Formula  Space group  Theory  Calculated electronic band gap [eV]
orthorhombic FeAl5  Pmma, #51  DFT-PBEsol  0.00
tetragonal Ba3Al2O6  I4/mmm, #139  DFT-HSE06  3.06